Calculated properties

Calculations on Lu substituting for Ba (8-fold site) in Ba3In2O6 (I4/mmm) (1 in 9) with MS2 (remark: doubtful: it includes the strain energy of another functional's geometry) yield an energy of substitution of -0.97 eV.

Calculations on Ti replacing Hf in TaHfN2 (P-3m1, No. 164) (1 in 9) with PET-OMAD-S (machine-learned potential) yield an energy of substitution of -0.40 eV.

With HSE06 hybrid DFT, we obtain for Nb replacing vanadium in V2TiSi6 (C222, No. 21) (1 in 8) an energy of substitution of -0.14 eV.

Calculations on Ir replacing Co in CoCl3 (C2/m, No. 12) (1 in 8) with HSE06 hybrid DFT (remark: doubtful: it includes the strain energy of another functional's geometry) yield an energy of substitution of 0.62 eV.